Calculated properties

Compound & Symmetry & Method & Result \\
\hline
NbPtAuZn & P4mm & r²SCAN & states at Fermi level with spin-orbit coupling 0.50 per eV per atom \\
Gd5Sn3O & I4/mcm & r²SCAN & states at Fermi level with spin-orbit coupling 0.34 per eV per atom \\
La2MgPt2 & P4/mbm & r²SCAN & states at Fermi level with spin-orbit coupling 0.67 per eV per atom; cohesive energy with spin-orbit coupling 4.96 eV/atom \\
Ni5PtAl2 & Pbam & r²SCAN & states at Fermi level with spin-orbit coupling 0.49 per eV per atom; cohesive energy with spin-orbit coupling 4.89 eV/atom \\
Li3Pb & Fm-3m & r²SCAN & states at Fermi level with spin-orbit coupling 0.28 per eV per atom \\
Sr2PtGaN & P21/m & r²SCAN & states at Fermi level with spin-orbit coupling 0.31 per eV per atom \\
TaCo3Zn2 & Cmmm & r²SCAN & states at Fermi level with spin-orbit coupling 0.30 per eV per atom; cohesive energy with spin-orbit coupling 4.18 eV/atom \\
Ra5GeBr5 & C2/m & r²SCAN+rVV10 & states at Fermi level with spin-orbit coupling 0.35 per eV per atom \\